MoTaSTe3 (P3m1) by LDA+SOC → near-Fermi-level density of states (DOS, window half-width ≈ 0.2 eV) 0.552 states/eV per atom